Calculated properties

## tetragonal CoNi2Cu (#139)
EAM (force field) results
remark: without LO-TO splitting
highest-frequency Γ mode without LO–TO splitting: 311 cm^-1

## Zr2Ni3CuGa2 (P3m1)
SevenNet-0 (machine-learned potential) results
remark: without LO-TO splitting
highest-frequency Γ mode without LO–TO splitting: 225 cm^-1

## tetragonal MnAuAg (#107)
PBEsol results
remark: without LO-TO splitting
highest-frequency Γ mode without LO–TO splitting: 192 cm^-1

## tetragonal SrMoNiP2 (#119)
r2SCAN results
remark: without LO-TO splitting
highest-frequency Γ mode without LO–TO splitting: 418 cm^-1

## orthorhombic AgPbI3 (#36)
PET-OMAD-S+D3(BJ) (machine-learned potential) results
remark: without LO-TO splitting
highest-frequency Γ mode without LO–TO splitting: 132 cm^-1

## Ba2AgSbO6 (I4/m)
MACE-MPA-0 (machine-learned potential) results
remark: without LO-TO splitting
highest-frequency Γ mode without LO–TO splitting: 612 cm^-1

## Sc2Ge (P4/nmm)
PBEsol results
remark: without LO-TO splitting
highest-frequency Γ mode without LO–TO splitting: 275 cm^-1

## monoclinic Ni7Al3 (#12)
MACE-MPA-0 (machine-learned potential) results
remark: without LO-TO splitting
highest-frequency Γ mode without LO–TO splitting: 332 cm^-1

## monoclinic InGa5Se5S (#8)
PET-MAD-S 1.6+D3(BJ) (machine-learned potential) results
remark: without LO-TO splitting
highest-frequency Γ mode without LO–TO splitting: 331 cm^-1

## rhombohedral ordered Cd0.25Zn0.75Se0.5Te0.5 (#160)
PBEsol results
remark: without LO-TO splitting
highest-frequency Γ mode without LO–TO splitting: 223 cm^-1

## cubic ordered LaIn0.5Ga0.5 (#225)
PET-OMat-S (machine-learned potential) results
remark: without LO-TO splitting
highest-frequency Γ mode without LO–TO splitting: 116 cm^-1

## hexagonal Zr4GaSnC2 (#187)
PET-OMAD-S (machine-learned potential) results
remark: without LO-TO splitting
highest-frequency Γ mode without LO–TO splitting: 576 cm^-1

## tetragonal ScTiAg4 (#123)
SevenNet-l3i5 (machine-learned potential) results
remark: without LO-TO splitting
highest-frequency Γ mode without LO–TO splitting: 186 cm^-1

## tetragonal TaPt2 (#139)
PBEsol results
remark: without LO-TO splitting
highest-frequency Γ mode without LO–TO splitting: 178 cm^-1

## Ca3Rh (Pnma)
SevenNet-l3i5 (machine-learned potential) results
remark: without LO-TO splitting
highest-frequency Γ mode without LO–TO splitting: 208 cm^-1

## hexagonal Y3IrNi2Al3 (#189)
PBEsol results
remark: without LO-TO splitting
highest-frequency Γ mode without LO–TO splitting: 325 cm^-1

## hexagonal Zn3SeTe2 (#186)
PET-OMat-S (machine-learned potential) results
remark: without LO-TO splitting
highest-frequency Γ mode without LO–TO splitting: 218 cm^-1

## monoclinic Ba4SbI5 (#12)
PBEsol results
remark: without LO-TO splitting
highest-frequency Γ mode without LO–TO splitting: 115 cm^-1

## monoclinic KAlS2 (#15)
SevenNet-l3i5 (machine-learned potential) results
remark: without LO-TO splitting
highest-frequency Γ mode without LO–TO splitting: 495 cm^-1

## tetragonal Sc5Ru4Pt (#123)
PET-OMat-S (machine-learned potential) results
remark: without LO-TO splitting
highest-frequency Γ mode without LO–TO splitting: 289 cm^-1

## trigonal SrLaZn2Si2 (#164)
PBEsol results
remark: without LO-TO splitting
highest-frequency Γ mode without LO–TO splitting: 319 cm^-1

## tetragonal Ti2CuH2 (#139)
PBEsol results
remark: without LO-TO splitting
highest-frequency Γ mode without LO–TO splitting: 1329 cm^-1

## Ru3Co2Ni (P3m1)
PBEsol results
remark: without LO-TO splitting
highest-frequency Γ mode without LO–TO splitting: 295 cm^-1

## Sn3Ge4 (C2/m)
PET-MAD-S 1.6 (machine-learned potential) results
remark: without LO-TO splitting
highest-frequency Γ mode without LO–TO splitting: 259 cm^-1

## cubic ordered Ba0.5Sr0.25Ca0.25 (#216)
PET-MAD-S 1.6 (machine-learned potential) results
remark: without LO-TO splitting
highest-frequency Γ mode without LO–TO splitting: 111 cm^-1

## Nb6C5N (P-31m)
PBEsol results
remark: without LO-TO splitting
highest-frequency Γ mode without LO–TO splitting: 730 cm^-1

## V5Se2S2 (C2/m)
PET-OMat-S (machine-learned potential) results
remark: without LO-TO splitting
highest-frequency Γ mode without LO–TO splitting: 380 cm^-1

## cubic SrCaPtAu (#216)
PBEsol results
remark: without LO-TO splitting
highest-frequency Γ mode without LO–TO splitting: 181 cm^-1

## Mg3Ni2In2 (R-3m)
PET-OMat-S (machine-learned potential) results
remark: without LO-TO splitting
highest-frequency Γ mode without LO–TO splitting: 296 cm^-1

## Y2PtSi (Amm2)
PBEsol results
remark: without LO-TO splitting
highest-frequency Γ mode without LO–TO splitting: 283 cm^-1

## FeCo3Ni3 (P63/m)
PBEsol results
remark: without LO-TO splitting
highest-frequency Γ mode without LO–TO splitting: 308 cm^-1

## cubic LaAgInGa (#216)
MACE-MPA-0 (machine-learned potential) results
remark: without LO-TO splitting
highest-frequency Γ mode without LO–TO splitting: 125 cm^-1